Computed values

## GaAl5PAs5 (#8)
r2SCAN+D4 results
hole effective mass m_h* harmonically averaged over directions: 0.259 m₀

## scandium cobalt silicide (ScCo4Si) (#187)
PBE+D2 results
remark: doubtful: it includes the strain energy of another functional's geometry
ΔH_f: -0.31 eV per atom